Calculated properties

According to r2SCAN+SOC, monoclinic MnSnBr₄ in C2/m has a m_orb(Mn) for M ∥ b of 0.014 μ_B and a manganese orbital moment m_orb for the [0.48 0 1] spin direction of 0.015 μ_B. At the r2SCAN+SOC level, FeRuRh2Ir4 in P4/mmm shows a magnetocrystalline anisotropy constant of 2.60 MJ/m³ and a magnetic anisotropy ΔE of 1.8 meV per magnetic atom.